First-principles data

Crystal; Symmetry; Case; Theory; Remark; Result
Si; Fd-3m; interstitial Ta at the Frank partial of interstitial type, Burgers vector 1/3⟨111⟩, line along ⟨110⟩, fault plane (111), core structure: 5/7 ring, with every atom fourfold, one defect per 15.4 Å of line; HSE06 on r2SCAN geometries; the same calculation in r2SCAN missed its lab check; "defect–dislocation binding energy at EF = EV + 0.19 eV, positive for attraction 1.28 eV; defect–dislocation binding energy at EF = EV + 0.8 eV, positive for attraction 1.57 eV"
GaAs; F-43m; Ga on As's site at the As core of the 30° Shockley partial, Burgers vector 1/6⟨112⟩, line along ⟨110⟩, glide plane (111), core structure: glide set, with its core atoms paired along the line, one defect per 16.0 Å of line; HSE06 on r2SCAN geometries; the same calculation in r2SCAN missed its lab check in Si; segregation energy to the dislocation for charge state 0, sign chosen so that positive means attraction 1.39 eV